Formula & Space group & System & Functional & Result \\
\hline
tetragonal Ag2 Eu1 Ge1 Si1 & I4mm & - & MS-PBEl & DOS near EF (about ±0.2 eV) 1.200 states/eV per atom; spin polarization near the Fermi level 77.41 %; maximum site-projected spin moment 6.501 Bohr magnetons \\
Zr3HfSe2Te6 & P2/m & -1.2% biaxial strain in the (010) plane & r2SCAN+rVV10 & a 9.378 Å; unit-cell parameter b 3.957 Å; c 9.501 Å; mass per unit volume 6.481 g/cm³; average nearest-neighbor distance 2.796 Å; shortest Te nearest-neighbour distance 2.856 Å \\
orthorhombic Ga4 Sb2 Sn1 Te1 & Fmm2 & - & MS1 & computed Eg 0.0 eV \\
CdHgSSe & Ima2 & - & vdW-DF-cx & computed Eg 0.0 eV \\